Simulation summary

* isolated slab of 6 cation layers cleaved from bulk rutile TiO₂ (P42/mnm) along the (110) plane, 2×1 cell, bare, 1 Y_Ti + 1 H_i per 38 Å² cell, dopants in the second cation layer: one-shot HSE06 on r²SCAN+rVV10 orbitals and geometries (remark: not checked against measurements) solution energy (taking up bixbyite Y2O3 and H2O and giving off rutile TiO2) 0.642 eV per Y
* Ga-doped polar orthorhombic ZrO₂ (Pca2₁) with Ga on 6.25% of cation sites and charge-compensating vacancies on 1.56% of O sites, (001) film, in-plane biaxial strain -1%, a single quasi-random Zr₃₀Ga₂O₆₃ configuration, best (lowest) unconstrained path found for reversing P in 32 f.u.: HSE06 on r²SCAN+rVV10 geometries (remark: not checked against measurements) transition-state energy for polarization switching, relative to the initial polar state 23.1 meV per formula unit
* monoclinic HfO₂ (P2₁/c), carbon dopant on an oxygen site paired with a lanthanum dopant on a hafnium site (C_O–La_Hf), on O bonded to 3 Hf at 2.08 Å on average, magnetization 1 μB per cell at charge +2 and 2 μB per cell at charge +1, not the lowest-energy form at charge +1: HISS (remark: it has rearranged away from the named sites; one charge is never the lowest (negative U); such barriers missed their lab check, and real ones can be far lower) classical activation energy for electron capture at charge +2, from the CC diagram 0.16 eV, E_b (Marcus), electron capture, q = +2 0.14 eV
* isolated zinc adatom at an A step on Zn(0001): transition-state theory on RPBE with r²SCAN+rVV10's prefactor (remark: the same calculation in r2SCAN+rVV10 missed its lab check on barriers; the prefactor is assumed, and may be tenfold off; only a scale, as the barrier is under 3 kT) interlayer mass-transport rate per path, exchange mechanism, downward, at 400 °C 4.3e+10 s⁻¹
* amorphous In-Ga oxide (In:Ga = 1:5), O atom (neighbours Ga at 1.82 Å (which has 4 O), Ga at 1.85 Å (4 O), Ga at 1.91 Å (4 O); 2.44 Å from the defect) at an O vacancy (charge +2; the missing O was bonded to 3 Ga; nearest metals Ga at 2.1 Å, Ga at 2.4 Å, Ga at 3.0 Å, Ga at 3.1 Å and Ga at 3.6 Å): DFT-r2SCAN (remark: not checked against measurements; a learned potential made the glass; includes a lasting rearrangement of the glass; without the cell's charged background, about 0.2 eV higher per unit of positive charge; with the core hole its sign may differ) ΔE_B(O 1s, initial state) with respect to the pristine-film O average 0.65 eV, ΔE_B(O 1s, initial state) with respect to the same site in the defect-free cell 0.76 eV
* ZrHfO₄ (Pc), tungsten dopant on a hafnium site paired with an yttrium dopant on a hafnium site (W_Hf–Y_Hf), polar orthorhombic phase, Hf and Zr in alternate (001) planes, charge 0, spin 1/2, about C1 symmetry, nucleus: Y with 7 O at 2.15 to 2.36 Å, part of the defect, 3.8 Å from the atom with the most spin: DFT-HSE06 local spin population from Voronoi analysis 0.001 electrons, integrated d spin density inside the atomic PAW sphere 0.001 electrons
* cubic CoSi₂ (Fm3̄m), antisite disorder, long-range order parameter S = 0.74 (S = 1 fully ordered, S = 0 fully random), ferromagnetic starting moments: DFT-PBEsol (remark: not fully relaxed) typical nearest-neighbor distance d(Co–Co) 2.46 Å, typical nearest-neighbor distance from Co to Si 2.25 Å, typical nearest-neighbor distance d(Si–Si) 2.52 Å
* reaction Ru(acac)2(CO)2* → Ru(acac)2(CO)* + CO* on Al-terminated RuAl(100) precovered with 1.9 CH3CH(CH2)CH3 per nm², 1.61 nm² cell, acac: acetylacetonate: optB88-vdW//rev-vdW-DF2 (remark: the same calculation in rev-vdW-DF2 missed its lab check on clean surfaces' barriers; it binds differently on the clean surface) transition-state destabilisation relative to the clean surface, both energies referenced to the gas (positive = less stable) -1.47 eV
* a-In₂O₃, O atom (bonded to 4 In; 2.88 Å from the defect) at interstitial H (charge +1; as a hydroxyl; nearest metals In at 2.5 Å, In at 2.6 Å, In at 2.7 Å, In at 2.8 Å and In at 3.0 Å): DFT-r2SCAN (remark: such values missed their lab check; a learned potential made the glass) C_Q(¹⁷O) -1.59 MHz, η_Q 0.89
* a-In-Ga-O (cation ratio In:Ga = 2:1), In atom (bonded to 5 O and 1 H; to 5 O without the defect; 1.88 Å from the defect) at interstitial H (charge -1; as H on metal; nearest metals Ga at 1.8 Å, In at 1.9 Å, Ga at 2.5 Å, Ga at 2.9 Å and Ga at 3.1 Å): DFT-r2SCAN (remark: such values missed their lab check, which had only other elements; a learned potential made the glass; usually not the lowest form at this charge) ¹¹⁵In nuclear quadrupole coupling constant (C_Q) 288 MHz, η_Q 0.32
* a-Ga-Zn-O (cation ratio Ga:Zn = 5:1), Ga atom (bonded to 4 O; 2.58 Å from the defect) at an O vacancy (charge +2; the missing O was bonded to 3 Ga; nearest metals Ga at 2.1 Å, Ga at 2.6 Å, Ga at 2.7 Å, Ga at 2.9 Å and Ga at 3.8 Å): LAK on r²SCAN geometries (remark: such values missed their lab check; a learned potential made the glass; includes a lasting rearrangement of the glass) gallium-71 quadrupolar coupling C_Q -34.7 MHz
* Ruddlesden-Popper-type Ca₄Ti₃O₁₀, (001) film at +2% biaxial strain, space group Pc, the ideal Ruddlesden-Popper cell's axes a ≤ b, single domain at 0 K and fixed strain: DFT-PBEsol (remark: the same calculation in r2SCAN+rVV10 missed its lab check; the Ruddlesden-Popper cell can't hold tilts that may lower it; the cell is polar, so this may be a frozen ferroelectric's response) orientationally averaged static dielectric constant 61.5, out-of-plane static dielectric constant 30.8, static dielectric constant ε_0 in the a direction 76.8, total (electronic + ionic) dielectric constant along b 76.8, static dielectric constant along c 30.8
* alpha-quartz SiO2 (P3221), C on Si's site next to interstitial Li, charge 0, spin 1/2, about C1 symmetry, nucleus: Si with 4 O at 1.61 to 1.64 Å, 2.66 Å from the atom with the most spin: r²SCAN on HSE06 geometries local spin population from Voronoi analysis 0.005 electrons
* hydroxylated (0001) surface of α-Al₂O₃ with OH coverages of 5.1 nm⁻² (terminal) and 5.1 nm⁻² (bridging), N atom (bonded to 2 C, and to Al of the surface) of intact adsorbed pyridine, adsorbate coverage of 0.73 per nm²: HSE06 ΔSCF on r²SCAN+rVV10 geometries (remark: not checked against measurements; a bond of the surface opens) core-level N 1s binding-energy shift relative to N bonded to 2 C in gaseous pyridine 1.73 eV
* WSi2 (I4/mmm), Rh migration by the interstitial mechanism: RPBE on r²SCAN geometries (remark: not checked against measurements) activation energy for migration within the (001) plane 3.36 eV, upper bound on the migration barrier for three-dimensional diffusion 3.61 eV
* hydroxylated hexagonal La₂O₃(0001) with a surface OH concentration of 10.0 × 10¹⁴ cm⁻², surface O atom (bonded to H and 2 La; accepting an H bond from O; 0.2 Å above the adsorbate-free surface's top heavy atom) beside intact adsorbed MeOH, adsorbate coverage of 0.83 per nm²: r²SCAN ΔSCF on r²SCAN+rVV10 geometries (remark: its lab check passed, but had no case like this; one of several forms of this termination; the surface is metastable, as it has a lower form; the substrate's O line converged slowly; a bond of the surface opens; a little less sure, as it converged slowly) XPS chemical shift of O 1s from the substrate component 2.81 eV, final-state contribution to the O 1s core-level shift relative to the substrate peak 1.54 eV
* dissociation of adsorbed HCOOH into adsorbed HCOO and H on O-precovered Ru(101̄5) (8.9 O atoms per nm²), slab area 1.35 × 10⁻¹⁴ cm² per cell: harmonic transition-state theory on rev-vdW-DF2 (remark: this method missed its lab check on clean surfaces' barriers; the layer rearranges into a higher form than its reference, and a lower one may exist; the search may have missed a lower arrangement of the layer) log10 k_f(200 °C) in s⁻¹ 5.4, log10 k_f(300 °C) in s⁻¹ 6.8, log10 k_f(400 °C) in s⁻¹ 7.8, 300 °C reverse rate constant per site at unit coverages, log10(k/s⁻¹) 4.9
* a-In-Zn-O (cation ratio In:Zn = 1:5), In atom (bonded to 5 O; 3.81 Å from the defect) at an O vacancy with one H 2.2 Å away (charge -1; as H on metal; the missing O was bonded to 4 Zn; the metals nearest to the vacant site are Zn at 1.6 Å, Zn at 1.6 Å, Zn at 1.9 Å, Zn at 2.3 Å and Zn at 3.4 Å): LAK on r²SCAN geometries (remark: such values missed their lab check, which had only other elements; a learned potential made the glass; it may ionize in a larger cell; metals trap two of the electrons, and in HSE06 such forms are almost never as stable as charge +1) ¹¹⁵In nuclear quadrupole coupling constant (C_Q) 245 MHz
* SiH₂CH₃ adsorbed on a silicon-terminated C54 TiSi₂(111) surface already carrying 1.7 C₆H₆ per square nanometer, slab area 1.82 × 10⁻¹⁴ cm² per cell: RPBE//rev-vdW-DF2 (remark: the same calculation in rev-vdW-DF2 missed its lab check on clean surfaces; the clean surface's cell may differ in width) E_ads − E_ads(clean surface), positive if weaker 0.04 eV
* rutile TiO₂, manganese dopant on a titanium site (Mn_Ti), overall spin moment 4 μB when the defect charge is +1, 3 μB when it is 0: DD-r²SCAN (remark: the same atoms are lower as another defect; depends on the cell's size; such values missed their lab check) vertical emission energy for radiative electron capture at charge state +1 1.96 eV
* amorphous In-Ga-Zn oxide (In:Ga:Zn = 1:4:1), O atom (neighbours Ga at 1.82 Å (which has 4 O), In at 2.17 Å (6 O), Ga at 2.24 Å (5 O); 3.92 Å from the defect) at an O vacancy (charge +2; the missing O was bonded to 2 Ga and 1 Zn; nearest metals Ga at 2.2 Å, Zn at 2.5 Å, Ga at 2.9 Å, Ga at 3.0 Å and Ga at 3.2 Å), 1 eV broadening, energy scale calibrated to ZnO's measured peak: LAK with a full core hole on r²SCAN geometries (remark: not checked against measurements; a learned potential made the glass; includes a lasting rearrangement of the glass) maximum cross-section σ_max of the 1st of 4 O K-edge absorption peaks 0.62 Mb, absolute height of the 2nd of 4 peaks in the oxygen K-edge absorption spectrum 0.84 Mb, O K-edge XAS peak height (absolute cross section, 3rd of 4 peaks) 1.01 Mb, photoabsorption cross-section σ at O K-edge peak 4 of 4 0.36 Mb
* TiSi₂O₆ (amorphous), reaction Ti-O + NH3 → Ti-NH2 + H-O of one molecule with one Ti-O bond, at a typical 1.93 Å bond making Ti–O–Ti angles of 92° and 128°, target Ti bonded to 5 O, leaving O to 3 Ti: PBE0-D3(BJ) on r²SCAN+rVV10 geometries (remark: barely checked against measurements; a learned potential made the glass; other bonds change too; probably about 0.2 eV too low, to judge by coupled cluster on molecules; the search is unsure in glasses with a metal) relative TS energy ΔE_TS (w.r.t. the gas-phase reactant and guest-free glass) 0.92 eV
* HfO₂:Y,V (3.12 and 3.12 cat%, respectively) in the monoclinic P21/c phase, 0 GPa, Hf₃₀YVO₆₄ quasirandom supercell, single configuration: HSE06 on r²SCAN+rVV10 geometries (remark: not checked against measurements) HOMO energy relative to the polar Pca2_1 phase, anion-aligned 0.01 eV, CBM relative to the polar Pca21 phase's CBM, anion-aligned -0.14 eV
* clean (111) surface of iridium, Ti atom (in C4H12N2Ti; bonded to 2 N, and to 3 Ir of the surface) of the adsorbed product of the step Ti(NMe2)3* → Ti(NMe2)2* + NMe2* (earlier: Ti(NMe2)4 dissociates at its bond to NMe2), adsorbate coverage of 0.98 per nm²: r²SCAN ΔSCF on r²SCAN+rVV10 geometries (remark: not checked against measurements; the product may have lower forms; less sure for a transition metal in a compound) core-level Ti 2p3/2 binding-energy shift (relative to Ti bonded to 4 N in gaseous Ti(NMe2)4, after adding the adsorbate-free surface's work function) -0.40 eV, initial-state part of the Ti 2p3/2 shift (relative to Ti bonded to 4 N in gaseous Ti(NMe2)4, after adding the adsorbate-free surface's work function) 2.32 eV, final-state (screening) part of the Ti 2p3/2 shift (relative to Ti bonded to 4 N in gaseous Ti(NMe2)4, after adding the adsorbate-free surface's work function) -2.72 eV